First-principles data

compound & space group & theory & result \\
\hline
CaMg2AsN & P4/mmm & r2SCAN & density of states effective mass for electrons 0.098 mₑ; Nc at 300 K 7.7e+17 cm^-3; CB1–CB2 separation 0.58 eV; mh 0.35 mₑ; valence band DOS mass 0.78 mₑ; 300 K effective density of valence-band states NV 1.7e+19 cm^-3 \\
C12H14CdN4O7S & Cc & r²SCAN+rVV10 & density of states effective mass for electrons 10 mₑ; Nc at 300 K 7.9e+20 cm^-3; CB1–CB2 separation 0.00 eV; mh 9.3 mₑ; valence band DOS mass 8.0 mₑ; 300 K effective density of valence-band states NV 5.7e+20 cm^-3 \\
ordered K0.5Li0.5HgCl3 & R-3 & r²SCAN+rVV10 & density of states effective mass for electrons 0.64 mₑ; Nc at 300 K 1.3e+19 cm^-3; CB1–CB2 separation 0.85 eV; mh 4.3 mₑ; valence band DOS mass 14 mₑ; 300 K effective density of valence-band states NV 1.3e+21 cm^-3 \\
Ca2GaNbO6 & P21/c & r2SCAN & density of states effective mass for electrons 3.0 mₑ; Nc at 300 K 1.3e+20 cm^-3; CB1–CB2 separation 0.00 eV; mh 4.3 mₑ; valence band DOS mass 9.0 mₑ; 300 K effective density of valence-band states NV 6.7e+20 cm^-3 \\
NaLiReCl6 & P-31c & r2SCAN & density of states effective mass for electrons 11 mₑ; Nc at 300 K 9.3e+20 cm^-3; energy separation to the next conduction band of the same spin 0.00 eV; mh 6.4 mₑ; valence band DOS mass 6.0 mₑ; 300 K effective density of valence-band states NV 3.7e+20 cm^-3 \\
C15H8ClNO2 & P-1 & r²SCAN+rVV10 & density of states effective mass for electrons 10 mₑ; Nc at 300 K 8.5e+20 cm^-3; CB1–CB2 separation 0.00 eV; mh 8.4 mₑ; valence band DOS mass 5.6 mₑ; 300 K effective density of valence-band states NV 3.3e+20 cm^-3 \\
K3Na2NpO6 & C2/m & r2SCAN & density of states effective mass for electrons 45 mₑ; Nc at 300 K 7.7e+21 cm^-3; CB1–CB2 separation 0.87 eV; mh 6.3 mₑ; valence band DOS mass 8.3 mₑ; 300 K effective density of valence-band states NV 6e+20 cm^-3 \\
Rb2KZn2F7 & I4/mmm & r2SCAN & density of states effective mass for electrons 0.49 mₑ; Nc at 300 K 8.5e+18 cm^-3; CB1–CB2 separation 1.49 eV; mh 2.1 mₑ; valence band DOS mass 6.6 mₑ; 300 K effective density of valence-band states NV 4.3e+20 cm^-3 \\
Ca4O3(OH)2 & P-3m1 & r²SCAN+rVV10 & density of states effective mass for electrons 2.2 mₑ; Nc at 300 K 8.3e+19 cm^-3; CB1–CB2 separation 0.76 eV; mh 2.5 mₑ; valence band DOS mass 4.1 mₑ; 300 K effective density of valence-band states NV 2.1e+20 cm^-3 \\
Cs2Pb3Br8 & C2/m & r²SCAN+rVV10 & density of states effective mass for electrons 0.70 mₑ; Nc at 300 K 1.5e+19 cm^-3; CB1–CB2 separation 0.70 eV; mh 7.4 mₑ; valence band DOS mass 8.3 mₑ; 300 K effective density of valence-band states NV 6e+20 cm^-3 \\
Na4VS4 & I-42m & r²SCAN+rVV10 & density of states effective mass for electrons 4.4 mₑ; Nc at 300 K 2.3e+20 cm^-3; energy separation to the next conduction band of the same spin 0.72 eV; mh 14 mₑ; valence band DOS mass 12 mₑ; 300 K effective density of valence-band states NV 1e+21 cm^-3 \\
Y2(SO4)3 & C2/c & r2SCAN & density of states effective mass for electrons 12 mₑ; Nc at 300 K 1.1e+21 cm^-3; CB1–CB2 separation 0.00 eV; mh 13 mₑ; valence band DOS mass 12 mₑ; 300 K effective density of valence-band states NV 1e+21 cm^-3 \\
La4Cu4O4Se3S & P4mm & r2SCAN & density of states effective mass for electrons 0.80 mₑ; Nc at 300 K 1.8e+19 cm^-3; CB1–CB2 separation 0.25 eV; mh 0.95 mₑ; valence band DOS mass 2.1 mₑ; 300 K effective density of valence-band states NV 7.8e+19 cm^-3 \\
CaIrCl6 & C2/m & r²SCAN+rVV10 & density of states effective mass for electrons 10 mₑ; Nc at 300 K 8.1e+20 cm^-3; energy separation to the next conduction band of the same spin 1.82 eV; mh 17 mₑ; valence band DOS mass 9.5 mₑ; 300 K effective density of valence-band states NV 7.3e+20 cm^-3 \\
RbLiPtCl6 & P312 & r²SCAN+rVV10 & density of states effective mass for electrons 13 mₑ; Nc at 300 K 1.2e+21 cm^-3; CB1–CB2 separation 0.02 eV; mh 8.3 mₑ; valence band DOS mass 13 mₑ; 300 K effective density of valence-band states NV 1.1e+21 cm^-3 \\
CaY2Si2S8 & Cc & r2SCAN & density of states effective mass for electrons 7.8 mₑ; Nc at 300 K 5.5e+20 cm^-3; CB1–CB2 separation 0.00 eV; mh 6.1 mₑ; valence band DOS mass 8.8 mₑ; 300 K effective density of valence-band states NV 6.6e+20 cm^-3 \\
SrTcO4I & C2/m & r²SCAN+rVV10 & density of states effective mass for electrons 3.8 mₑ; Nc at 300 K 1.9e+20 cm^-3; CB1–CB2 separation 0.10 eV; mh 2.6 mₑ; valence band DOS mass 9.7 mₑ; 300 K effective density of valence-band states NV 7.6e+20 cm^-3 \\
RbBCl4 & P-421c & r²SCAN+rVV10 & density of states effective mass for electrons 0.85 mₑ; Nc at 300 K 2e+19 cm^-3; CB1–CB2 separation 0.42 eV; mh 5.5 mₑ; valence band DOS mass 12 mₑ; 300 K effective density of valence-band states NV 1.1e+21 cm^-3 \\
Ta2O3(SeO3)2 & P21/c & r2SCAN & density of states effective mass for electrons 9.8 mₑ; Nc at 300 K 7.6e+20 cm^-3; CB1–CB2 separation 0.00 eV; mh 11 mₑ; valence band DOS mass 16 mₑ; 300 K effective density of valence-band states NV 1.6e+21 cm^-3 \\
CsMnBi & P4/nmm & r²SCAN+rVV10 & density of states effective mass for electrons 0.53 mₑ; Nc at 300 K 9.8e+18 cm^-3; energy separation to the next conduction band of the same spin 0.00 eV; mh 0.74 mₑ; valence band DOS mass 2.2 mₑ; 300 K effective density of valence-band states NV 7.9e+19 cm^-3 \\
CsKGeF6 & P312 & r2SCAN & density of states effective mass for electrons 0.61 mₑ; Nc at 300 K 1.2e+19 cm^-3; CB1–CB2 separation 2.41 eV; valence band DOS mass 22 mₑ; 300 K effective density of valence-band states NV 2.5e+21 cm^-3; ΔE(VB1–VB2) 0.00 eV \\
ZnCrO3 & C2/c & r²SCAN+U & density of states effective mass for electrons 5.6 mₑ; Nc at 300 K 3.3e+20 cm^-3; energy separation to the next conduction band of the same spin 0.04 eV; E_CBM(opposite spin) − E_CBM 1.83 eV; mh 2.8 mₑ; valence band DOS mass 2.6 mₑ \\
Mg14MnTiO16 & Pmmm & r²SCAN+U & density of states effective mass for electrons 0.37 mₑ; Nc at 300 K 5.6e+18 cm^-3; energy separation to the next conduction band of the same spin 0.33 eV; mh 21 mₑ; valence band DOS mass 16 mₑ; 300 K effective density of valence-band states NV 1.6e+21 cm^-3 \\
Sr2ZrWO6 & P-1 & r²SCAN+U & density of states effective mass for electrons 1.2 mₑ; Nc at 300 K 3.4e+19 cm^-3; energy separation to the next conduction band of the same spin 0.65 eV; mh 4.3 mₑ; valence band DOS mass 7.2 mₑ; 300 K effective density of valence-band states NV 4.9e+20 cm^-3 \\
TlVF4 & P21/m & r²SCAN+U & density of states effective mass for electrons 27 mₑ; Nc at 300 K 3.5e+21 cm^-3; energy separation to the next conduction band of the same spin 0.00 eV; mh 33 mₑ; valence band DOS mass 21 mₑ; 300 K effective density of valence-band states NV 2.3e+21 cm^-3 \\
RbHg2GaF8 & P-1 & r2SCAN & density of states effective mass for electrons 0.59 mₑ; Nc at 300 K 1.1e+19 cm^-3; CB1–CB2 separation 2.22 eV; mh 3.3 mₑ; valence band DOS mass 9.1 mₑ; 300 K effective density of valence-band states NV 6.9e+20 cm^-3 \\
KMgCrF6 & P-31c & r²SCAN+U & density of states effective mass for electrons 22 mₑ; Nc at 300 K 2.5e+21 cm^-3; energy separation to the next conduction band of the same spin 0.00 eV; E_CBM(opposite spin) − E_CBM 0.86 eV; valence band DOS mass 27 mₑ; 300 K effective density of valence-band states NV 3.5e+21 cm^-3 \\
Tl2AgAlCl6 & P-3m1 & r²SCAN+rVV10 & density of states effective mass for electrons 1.2 mₑ; Nc at 300 K 3.1e+19 cm^-3; CB1–CB2 separation 0.65 eV; mh 4.9 mₑ; valence band DOS mass 8.4 mₑ; 300 K effective density of valence-band states NV 6.1e+20 cm^-3 \\
K2PbTeO6 & R3 & r2SCAN & density of states effective mass for electrons 0.54 mₑ; Nc at 300 K 9.9e+18 cm^-3; CB1–CB2 separation 2.85 eV; mh 19 mₑ; valence band DOS mass 30 mₑ; 300 K effective density of valence-band states NV 4.1e+21 cm^-3 \\
CsTl(SO4)2 & R-3 & r2SCAN & density of states effective mass for electrons 1.7 mₑ; Nc at 300 K 5.4e+19 cm^-3; CB1–CB2 separation 3.90 eV; mh 5.9 mₑ; valence band DOS mass 10 mₑ; 300 K effective density of valence-band states NV 8.4e+20 cm^-3 \\
Ba2TiVS6 & P-3m1 & r2SCAN & density of states effective mass for electrons 3.7 mₑ; Nc at 300 K 1.8e+20 cm^-3; energy separation to the next conduction band of the same spin 0.09 eV; mh 1.2 mₑ; valence band DOS mass 2.3 mₑ; 300 K effective density of valence-band states NV 8.6e+19 cm^-3 \\
Ag2PtCl2F4 & C2/m & r2SCAN & density of states effective mass for electrons 2.0 mₑ; Nc at 300 K 6.9e+19 cm^-3; CB1–CB2 separation 1.26 eV; mh 3.0 mₑ; valence band DOS mass 8.8 mₑ; 300 K effective density of valence-band states NV 6.5e+20 cm^-3 \\